| Compound | System | Method | Remark | Result |
|---|---|---|---|---|
| polar Pca2₁ ZrO2 containing Mn on 6.25% of cation sites together with compensating O-site vacancies on 3.12% of O sites | zero pressure, one Zr30Mn2O62 SQS | DFT (PBEsol) | - | average clamped static dielectric constant 26.2; low-frequency dielectric constant along [100], the long axis, at constant strain 22.3; ε22^S (static) 27.5; ε33^S (static, polar axis c) 28.8 |
| low-density amorphous structure of InGaZnO4 at 5.53 grams per cubic centimetre | O atom (bonded to 2 In, 1 Ga and 1 Zn at 2.02 to 2.13 Å), pristine structure from quench run 6 | HSE06 on r2SCAN geometries | such values missed their lab check; a learned potential made the glass | ¹⁷O quadrupole coupling C_Q (eQV_zz/h) -2.68 MHz |
| Si3Ge (space group P-4m2) in which Al replaces 1.04% of the Si atoms (3.8×10²⁰ cm⁻³) | ordered alloy, periodic array of neutral dopants, site beside 2 Si and 2 Ge, at the undoped r2SCAN lattice, site symmetry mm2, no spin-orbit coupling | TASK on r2SCAN geometries | not checked against measurements; another form is close in energy, and other methods may prefer it | rigid-band Fermi energy measured downward from the valence band edge of the dopant-free host at matched hole density 0.209 eV; N(EF) of the undoped host with rigid bands at the same hole concentration 3e+21 per eV per cm³ |
| [TiO(H2O)5]2+ = [Ti(OH)3(H2O)3]+ + H+ (aqueous) | - | ωB97M-V/SMD//B3LYP-D4 with 12 explicit outer waters | this method missed its lab check; the method's mean absolute error on like measurements is 1.6 log units | acid dissociation constant (pKa) at 25 °C -0.4; standard Gibbs free energy change for the reaction at 25 °C -2.5 kJ/mol |
| bare (100) face of TiN | C atom (bonded to 3 H and C) of intact adsorbed MeCHO, coverage 0.86 × 10¹⁴ cm⁻² | PBEsol ΔSCF on r2SCAN+rVV10 geometries | its lab check passed, but had no case like this; the hole is probably overscreened in this small cell | Fermi-referenced C 1s XPS binding energy calibrated to a single measured peak 284.88 eV |
| gaseous SiMe2(OAc) | name: (acetato)dimethylsilicon | ωB97M-V//ωB97X-D3(BJ) | not checked against measurements | adiabatic ionization potential 5.17 eV |
| single Ru atom on freestanding pristine monolayer MoS2 in the 1H phase | - | HSE06+rVV10 on r2SCAN+rVV10 geometries | not checked against measurements; assumes that the spin changes freely | through-sheet diffusion barrier from where the atom lands 2.98 eV |
| amorphous Al2O3 with 7.2 OH/nm² | reaction OH* + HexSH → C6H13S* + H2O (HexSH = hexanethiol), A = 1.11 nm² per cell | rev-vdW-DF2//r2SCAN+rVV10 | not checked against measurements; one patch of a glass that a learned potential made; the product isn't quite the equation's; the slab has a lower form | reaction energy from the separated reactants to the separated products -0.14 eV |